Simulation summary

DFT-r2SCAN gives PdCu6Au (P-6m2, no. 187) an average atomic basin volume of palladium from Bader analysis of 16.1 Å³, an average atomic basin volume of copper from Bader analysis of 11.3 Å³ and an average atomic basin volume of gold from Bader analysis of 17.9 Å³. DFT-r2SCAN predicts that ZrPd2Al5 (I4/mmm) has an average atomic basin volume of zirconium from Bader analysis of 16.6 Å³, an average atomic basin volume of palladium from Bader analysis of 23.1 Å³ and an average atomic basin volume of aluminum from Bader analysis of 12.7 Å³. r2SCAN+rVV10 predicts that C8H19NO8 (P-1, no. 2) has an average atomic basin volume of carbon from Bader analysis of 6.9 Å³, an average atomic basin volume of hydrogen from Bader analysis of 4.0 Å³, an average atomic basin volume of oxygen from Bader analysis of 16.4 Å³ and an average atomic basin volume of nitrogen from Bader analysis of 10.4 Å³. r2SCAN+rVV10 predicts that Y5Se7 (C2/m, no. 12) has an average atomic basin volume of yttrium from Bader analysis of 15.4 Å³ and an average atomic basin volume of selenium from Bader analysis of 33.0 Å³.